V_As near the Al2O3/As-terminated In0.5Ga0.5As(001) interface, 1.1 Å into the In0.5Ga0.5As from interface 1, the upper As-terminated (001) face of In0.5Ga0.5As against Al2O3, at a site bonded to 1 Al + 1 Ga + 1 In by TASK (remark: one site in one model; a metastable level in HSE06; not converged with the cell's size; the same calculation in HSE06 missed its lab check) → E_t − E_v (+3/+2), In0.5Ga0.5As 0.24 eV